First-principles data

r2SCAN+rVV10 run on In6Br5Cl (Immm) finished: electron effective mass = 0.18 m_0
r2SCAN meta-GGA run on LaPtZn2Al (Imm2) finished: imaginary dielectric function ε_2 (interband only) at 3 eV = 9.3, imaginary dielectric function ε_2 (interband only) at 5 eV = 6.3
r2SCAN+rVV10 run on Li2PdBr5 (Cmcm) finished: position of the reflectivity dip = 390 nm, reflectance at the dip = 11 %
r2SCAN meta-GGA run on Mn3Pd2Au3 (P-62m) finished: formation energy from the elements = -0.35 eV per atom
r2SCAN meta-GGA run on BaPdAu2In4 (R-3m) (remark: metallic, and in good metals electrons carry most of the heat) finished: K/μ = 5.90, longitudinal sound velocity = 2.66 km/s, transverse sound velocity = 0.99 km/s, average sound speed v_avg = 1.12 km/s, Debye temperature T_D = 114 K, minimum lattice thermal conductivity κ_min = 0.30 W m⁻¹ K⁻¹
r2SCAN meta-GGA run on Ca2RuP4 (P21/c) finished: P–P nearest-neighbor distance = 2.21 Å, shortest Ru–P distance = 2.34 Å, shortest Ca–P distance = 2.92 Å
r2SCAN meta-GGA run on LaAm4N5 (I4/m) finished: cell volume per atom = 16.2 A^3/atom
r2SCAN shifted to the HSE06 gap with spin–orbit coupling run on Bi10O12(SeO4)3 (C2) finished: long-wavelength limit of the optical refractive index n_∞ = 2.20, clamped-ion dielectric permittivity ε(∞) = 4.84, index of refraction n for 589 nm light = 2.29, Δn(λ → ∞) = 0.093, refractive-index anisotropy at 589 nm = 0.113, Abbe value = 19
r2SCAN meta-GGA run on MgTi6S12 (C2/m) finished: single-crystal elastic constant C11 = 56.7 GPa, single-crystal elastic constant C12 = 18.9 GPa, single-crystal elastic constant C13 = 31.8 GPa, single-crystal elastic constant C22 = 151 GPa, single-crystal elastic constant C23 = 33.4 GPa, single-crystal elastic constant C33 = 110 GPa
r2SCAN meta-GGA run on MgCr2Pd9 (P4/mmm) finished: N(E_F) = 1.15 per eV per atom
r2SCAN meta-GGA run on La2Cu5Ga3 (Ibam) finished: worst-axis resistivity scaling figure of merit ρ_0 × λ = 17.8 ×10⁻¹⁶ Ω m²
r2SCAN with spin–orbit coupling run on V2CrPt9 (P4/mmm) finished: vanadium orbital moment m_orb for S ∥ c = 0.040 Bohr magnetons, chromium orbital moment m_orb for S ∥ c = 0.073 Bohr magnetons, m_orb(V) for M ∥ a = 0.036 Bohr magnetons, m_orb(Cr) for M ∥ a = 0.074 Bohr magnetons
HSE06 hybrid DFT run on Na2TcF7 (C2/c) finished: calculated energy band gap = 3.89 eV
r2SCAN+rVV10 run on BaAsS3 (P21/c) finished: n(Ba 5p) per atom summed over filled states = 6.0, mean energy of the filled barium 5p states measured from the valence band edge = -11.74 eV, n(As 4s) per atom summed over filled states = 1.4, mean energy of the filled arsenic 4s states measured from the valence band edge = -12.33 eV, n(As 4p) per atom summed over filled states = 2.9, n(S 3p) per atom summed over filled states = 4.8
r2SCAN meta-GGA run on LaCeHgO2 (I4mm) finished: real part of the dielectric constant at a wavelength of 633 nm = 0.71, dielectric loss factor ε″ at 633 nm wavelength = 4.0
r2SCAN shifted to the HSE06 gap run on GdPS4 (I41/acd) finished: long-wavelength limit of the optical refractive index n_∞ = 2.34, clamped-ion dielectric permittivity ε(∞) = 5.50, index of refraction n for 589 nm light = 2.45, Δn(λ → ∞) = 0.049, refractive-index anisotropy at 589 nm = 0.057, Abbe value = 17